Computed values

At the r2SCAN+rVV10 level, initially bare Rh(111), after adsorbing 16.1 F per nm² (0.75 nm² cell) (remark: a rebuilt layer, which a real surface needn't reach; r2SCAN+rVV10's magnetism here may be an artefact) shows a mean q_Bader(Rh) before modification, lifted surface Rh bonded to 4 added F atoms of -0.05 e, an average Bader charge after modification on lifted surface Rh bonded to 4 added F of 1.20 e, an average length of the intact Rh–Rh back bonds before surface modification, for a lifted surface Rh that binds 4 added F of 2.678 Å and a mean Rh–Rh back-bond length after modification (intact bonds, lifted surface Rh bound to 4 added F) of 2.822 Å.
At the r2SCAN+rVV10 level, Ag(111) + 13.9 O/nm² (adsorbed on the bare surface) (simulation cell with a 0.86 nm² cross-section parallel to the surface) (remark: a rebuilt layer, which a real surface needn't reach) shows a mean q_Bader(Ag) before modification, lifted surface Ag bonded to 2 added O atoms of 0.00 e, an average Bader charge after modification on lifted surface Ag bonded to 2 added O of 0.51 e, an average length of the intact Ag–Ag back bonds before surface modification, for a lifted surface Ag that binds 2 added O of 2.881 Å and a mean Ag–Ag back-bond length after modification (intact bonds, lifted surface Ag bound to 2 added O) of 3.065 Å.
According to r2SCAN+rVV10, initially bare Nb(110), after adsorbing 1.1 H per nm² (0.92 nm² cell) has an avg. Bader partial charge prior to modification, surface Nb binding 1 added H of -0.10 e, a mean atoms-in-molecules (AIM) Bader charge after the modification for surface Nb having 1 added H in its coordination shell of 0.13 e, a mean Nb–Nb back-bond length before modification, for back bonds that stay intact, surface Nb bonded to 1 of the added H of 2.827 Å and a mean bond distance from surface Nb carrying 1 added H to its back-bonded Nb neighbours, intact bonds, after modification of 2.842 Å.
At the r2SCAN+rVV10 level, Au(100) + 3.0 H/nm² (adsorbed on the bare surface) (simulation cell with a 1.34 nm² cross-section parallel to the surface) shows an avg. Bader partial charge prior to modification, surface Au binding 1 added H of -0.05 e, a mean atoms-in-molecules (AIM) Bader charge after the modification for surface Au having 1 added H in its coordination shell of 0.01 e, a mean Au–Au back-bond length before modification, for back bonds that stay intact, surface Au bonded to 1 of the added H of 2.891 Å and a mean bond distance from surface Au carrying 1 added H to its back-bonded Au neighbours, intact bonds, after modification of 2.923 Å.